First-principles data

Formula, Symmetry, System, Method, Remark, Result
intermetallic La4PtCu2Pd, Pmm2, -, HSE12s, -, mean atomic volume 26 Å^3/atom
Mo7Al, Fm-3m, -, PBEsol, doubtful, DOS near EF (about ±0.2 eV) 1.026 states/eV per atom
Hf2SeTe, P-6m2, -, LDA, -, theoretical VBM–CBM gap 0.0 eV
Y9ZnGa2, Cmmm, -, HISS, -, DOS near EF (about ±0.4 eV) 0.826 states/eV per atom
C16Co2F24Se8, P-1, -, HSE06, -, net magnetization 0.0 μ_B/atom
CaTeO3, P21/c, -, GW (G₀W₀@PBEsol), -, theoretical VBM–CBM gap 4.9 eV
NiIn4Ag, P4/mmm, +1.5% biaxial strain in the (001) plane, LDA (VWN), -, DOS near EF (about ±0.2 eV) 0.420 states/eV per atom
calcium lanthanum nickel germanide (CaLaNi4Ge4), P4/mmm, -, PBEsol, -, c33 160.8 GPa; c44 36.32 GPa; Hill-averaged Poisson ratio 0.331; polycrystalline longitudinal elastic wave velocity vl 4.825 km/s; transverse acoustic velocity vT in polycrystalline form 2.424 km/s; θD from elastic constants 317.9 K
tantalum selenide (TaSe5), Cmcm, ε_biax = -0.5% in the (100) plane, HSE06+D3(BJ), -, theoretical VBM–CBM gap 0.0 eV
intermetallic LuNiIn2, Cmcm, ε_biax = -1.2% in the (001) plane, r2SCAN, -, mean atomic volume 20 Å^3/atom
BeCu2S4Si, Aem2, -, r2SCAN, -, mean atomic volume 17 Å^3/atom
intermetallic Sc10CoRu, P-1, -, HSE06, -, mean atomic volume 22 Å^3/atom